We ran transition-state theory on r²SCAN+rVV10 on the reaction RuO4 → RuO3* + O* at a full inhibitor layer of trimethoxy(propyl)silane (bound by Si(nPr)(OMe)3 → SiC6H15O3* + ½ H2; 1.9 per nm²), less one molecule per cell, on clean Ru(0001) (cell footprint 1.57 nm², gas pressure set to 10 Pa) (remark: not checked against measurements; an unconfirmed saddle; with estimated vibrations) and found that its log10 of the net rate per site in s⁻¹, ignoring competing reactions (150 °C) is 4.3, its log10 of the net rate per site in s⁻¹, ignoring competing reactions (250 °C) is 4.3 and its log10 of the net rate per site in s⁻¹, ignoring competing reactions (350 °C) is 4.2.

When the reaction N-H* + MoO2Br2 → N-MoO2Br* + HBr at a full inhibitor layer of acetylacetone (enol) (bound by Hacac + NH2* → C5H7O2* + NH3; 3.4 per nm²), less one molecule per cell, on a-Si3N4 with an areal density of 4.3 per nm² for NH2 and 4.3 per nm² for NH (cell footprint 1.16 nm², gas pressure set to 10 Pa) is calculated with transition-state theory on rev-vdW-DF2//r²SCAN+rVV10 (remark: not checked against measurements; from a constrained structure, not a true saddle; its edge-sharing tetrahedra may be unusually reactive; one patch of a glass that a learned potential made; the products lie above the transition state; the slab has a lower form; with estimated vibrations), the log10 of the net rate per site in s⁻¹, ignoring competing reactions (250 °C) is -4.2, the log10 of the net rate per site in s⁻¹, ignoring competing reactions (400 °C) is -3.3 and the log10 of the net rate per site in s⁻¹, ignoring competing reactions (550 °C) is -2.7.

We ran transition-state theory on rev-vdW-DF2//r²SCAN+rVV10 on the reaction O-H* + WF6 → O-WF5* + HF at a full inhibitor layer of bis(dimethylamino)dimethylsilane (bound by SiMe2(NMe2)2 + H* → SiC4H12N* + C2H7N; 1.8 per nm²), less one molecule per cell, on amorphous Al2O3 with 7.2 OH/nm² (cell footprint 1.11 nm², gas pressure set to 10 Pa) (remark: not checked against measurements; one patch of a glass that a learned potential made; other bonds change too; the slab has a lower form; with estimated vibrations) and found that its log10 of the net rate per site in s⁻¹, ignoring competing reactions (250 °C) is 0.3, its log10 of the net rate per site in s⁻¹, ignoring competing reactions (400 °C) is 0.1 and its log10 of the net rate per site in s⁻¹, ignoring competing reactions (550 °C) is 0.0.

We ran transition-state theory on rev-vdW-DF2//r²SCAN+rVV10 on the reaction [C4H9O3P]H* + Hf(OtBu)4 → [C4H9O3P]Hf(OtBu)3* + tBuOH (Hf(OtBu)4 = tetrakis(tert-butoxo)hafnium) at a full inhibitor layer of butylphosphonic acid (bound by BuPO3H2 → PC4H10O3* + ½ H2; 5.4 per nm²), less one molecule per cell, on clean Cu(111) (cell footprint 1.48 nm², gas pressure set to 10 Pa) (remark: not checked against measurements; a chelated product may be lower; a higher saddle may lie on the way; a product has no bond to the surface, and might desorb; an unconfirmed saddle; the reference layer relaxed to a lower form; the separated products may be too high; with estimated vibrations) and found that its log10 of the net rate per site in s⁻¹, ignoring competing reactions (150 °C) is -34.3, its log10 of the net rate per site in s⁻¹, ignoring competing reactions (250 °C) is -28.6 and its log10 of the net rate per site in s⁻¹, ignoring competing reactions (350 °C) is -24.7.

When the reaction H2 → H* + H* on W(110)-(2×1)-O (0.5 ML, threefold hollow sites) (cell footprint 1.13 nm², gas pressure set to 10 Pa) is calculated with transition-state theory on optB88-vdW//r²SCAN+rVV10 (remark: r2SCAN+rVV10 missed its lab check on barriers; assumes that the H is carried off; the saddle may be that of another motion; with estimated vibrations), the log10 of the net rate per site in s⁻¹, ignoring competing reactions (150 °C) is 2.6, the log10 of the net rate per site in s⁻¹, ignoring competing reactions (250 °C) is 2.9, the log10 of the net rate per site in s⁻¹, ignoring competing reactions (350 °C) is 3.0 and the log10 of the net rate per site in s⁻¹, ignoring competing reactions (450 °C) is 3.2.

We ran transition-state theory on HSE06-D3(BJ)//r²SCAN+rVV10 on the reaction Si-H* + SnCl4 → Si-Cl* + SnHCl3 on H–Si(110) (every top-layer Si singly H-terminated) (cell footprint 1.25 nm², gas pressure set to 10 Pa) (remark: r2SCAN+rVV10 missed its lab check on sticking probabilities) and found that its log10 of the net rate per site in s⁻¹, ignoring competing reactions (150 °C) is -11.2, its log10 of the net rate per site in s⁻¹, ignoring competing reactions (250 °C) is -9.0, its log10 of the net rate per site in s⁻¹, ignoring competing reactions (350 °C) is -7.6 and its log10 of the net rate per site in s⁻¹, ignoring competing reactions (450 °C) is -6.5.

When the reaction MoO2(acac)2 → MoO2(acac)* + acac* (MoO2(acac)2 = bis(acetylacetonato)dioxomolybdenum) on amorphous TiO2 with 4.1 OH/nm² (cell footprint 1.46 nm², gas pressure set to 10 Pa) is calculated with transition-state theory on rev-vdW-DF2//r²SCAN+rVV10 (remark: this method missed its lab check on sticking probabilities; a higher saddle may lie on the way; a lower, reacted state exists; an unconfirmed saddle; an upper limit; crowded by its periodic images; one patch of a glass that a learned potential made; the product can fall back, so it assumes a further step that takes 1 s), the log10 of the net rate per site in s⁻¹, ignoring competing reactions (150 °C) is 0.1, the log10 of the net rate per site in s⁻¹, ignoring competing reactions (250 °C) is -2.8, the log10 of the net rate per site in s⁻¹, ignoring competing reactions (350 °C) is -5.2 and the log10 of the net rate per site in s⁻¹, ignoring competing reactions (450 °C) is -6.9.

We ran transition-state theory on rev-vdW-DF2//r²SCAN+rVV10 on the reaction C6H11O* + H* → C6H12O at a full inhibitor layer of 3-hexyne (bound by hexyne + H* → C6H11*; 2.7 per nm²) on a-MoO3 surface (4.1 OH nm⁻²) representing the native oxide of molybdenum (cell footprint 1.46 nm²) (remark: r2SCAN+rVV10 missed its lab check on layers' densities and losses; one patch of a glass that a learned potential made; the loss may only thin the layer; the reference surface relaxed to a lower form) and found that its log10 of the net rate per site in s⁻¹, ignoring competing reactions (150 °C) is -9.4, its log10 of the net rate per site in s⁻¹, ignoring competing reactions (250 °C) is -3.9, its log10 of the net rate per site in s⁻¹, ignoring competing reactions (350 °C) is -0.3 and its log10 of the net rate per site in s⁻¹, ignoring competing reactions (450 °C) is 2.3.